Simulation summary

formula & space group & case & functional & remark & result \\
\hline
InAlPAs & R3m & - & LDA & - & average electron effective mass 0.07 m0 \\
MoRuN2 & Cmc21 & +1% biaxial strain in the (001) plane & PBE & - & maximum distance from Mo to its first-shell neighbors 2.291 Å; relative change in the (001) interplanar spacing -1.112 % \\
Sn2GeC7 & Imm2 & - & PET-OMat-S (machine-learned potential) & - & E_f 1.01 eV/atom \\
Bi5Sb3 & R3m & at 3 GPa & r2SCAN+rVV10 & - & V/N 31.7 Å³/atom \\
Cr3O & P-31c & +2.4% uniaxial strain along [0001], other dimensions held & PBEsol & - & mean nearest-neighbour distance 2.000 Å; d_min(O–first shell) 1.997 Å; maximum distance from O to its first-shell neighbors 2.018 Å \\
Hf4Sn2SiGeO16 & P-4m2 & -2% uniaxial strain along [100] & PBEsol & doubtful: the cells may differ in a second way, such as a distortion that only some of them made, so their differences needn't come from the stated change & V/N 12.0 Å³/atom \\
K4ZnSbAs & R3m & - & HSE06@PBE & - & theoretical minimum direct band gap 1.309 eV \\
InGa7N8 & Cmm2 & - & HSE06@PBE & - & theoretical minimum direct band gap 2.045 eV \\
InCu7O4 & C2/m & +1.5% biaxial strain in the (001) plane & PBE+D3(BJ) & - & theoretical band gap 0.44 eV \\
HfTi4MnNi6 & P-3m1 & - & PBE & - & V/N 13.7 Å³/atom \\
PdCoNi6 & R-3m & at 10 GPa & PBEsol & - & net magnetic moment μ 0.66 Bohr magnetons per atom \\
Ba2SeI2 & Ibam & - & MACE-MPA-0+D3(BJ) (machine-learned potential) & - & E_f -2.02 eV/atom \\
CdF2 & - & sheet, +3.2% uniaxial strain along a shortest lattice vector, other dimensions held & PBE & - & average electron effective mass 0.55 m0 \\
V2WMoS8 & P-6m2 & +1.5% biaxial strain in the (0001) plane & RPBE & - & net magnetic moment μ 0.13 Bohr magnetons per atom \\
Ni3Ag3In2 & Pm & - & revPBE & - & electronic density of states near the Fermi level (within about 0.2 eV) 0.519 states/eV per atom \\
Ga4PAs3 & Pc & +2% biaxial strain in the (010) plane & PBEsol & - & maximum distance from As to its first-shell neighbors 2.495 Å; relative change in the (010) interplanar spacing -0.991 % \\
MgCdS2 & P3m1 & - & LDA & - & V/N 23.0 Å³/atom \\
Hf3TiN2 & Amm2 & - & PBE & - & electronic density of states near the Fermi level (within about 0.2 eV) 0.438 states/eV per atom \\
Al3In2P3Sb2 & Cm & - & HSE06@PBE & - & theoretical band gap 1.64 eV \\
Fe3Co2Mn & P-3m1 & - & PBEsol & - & a-axis length 3.954 Å; cell length c 4.842 Å; density ρ 8.622 g/cc; mean nearest-neighbour distance 2.418 Å; d_min(Co–first shell) 2.416 Å; maximum distance from Co to its first-shell neighbors 2.425 Å \\
TaNbO5 & P2/m & +2.25% biaxial strain in the (001) plane & PBEsol & doubtful & harmonic mean of the directional hole effective masses 5.309 m0 \\
alpha-quartz SiO2 & - & +2% uniaxial strain along [11-20], other dimensions held & non-SCC DFTB (tight binding) & - & E_strained − E_unstrained 1.179 meV atom⁻¹; axial stress under uniaxial loading (tensile positive) 1.569 GPa \\
LiH2N & Fddd & - & LDA & doubtful: it includes the strain energy of another functional's geometry & energy relative to the I-4 phase 0.35 meV atom⁻¹ \\
Ti2NbN3 & P-3m1 & +2.4% biaxial strain in the (0001) plane & PBE & - & electronic density of states near the Fermi level (within about 0.2 eV) 0.487 states/eV per atom; half-trace of the in-plane stress tensor (compression negative) 10.31 GPa \\